Computed values

| Compound | Space group | Functional | Volume per atom [A^3/atom] |
|---|---|---|---|
| Ca₂HgI₂MgN₂ | Cmm2 | PET-OMat-S (machine-learned potential) | 27 |
| TiCrC2 | R-3m | SevenNet-l3i5 (machine-learned potential) | 9 |